Crystal & Symmetry & Functional & Heat of formation [eV per atom] \\
\hline
MnFeNiO4 & Imma & PBE+U & -1.7 \\